r2SCAN gives recoil-free γ-ray resonance absorption by gold-197 in Ag$_2$Au$_2$Zn$_3$ (C2/m) an electric quadrupole splitting at the gold nucleus of 0.48 mm/s, a principal component of the electric field gradient at the gold site of 4.09 ×10²¹ V/m² and a quadrupole asymmetry parameter for gold of 0.84. r2SCAN with HSE06 band edges predicts that the Sb$_{\mathrm{Ge}}$ defect in CaGe$_4$O$_9$ (C2) (at (0, 0.69, 0) on Wyckoff site 2a, growth optimized to form this defect) has a formation energy with the Fermi level at midgap of -0.47 eV.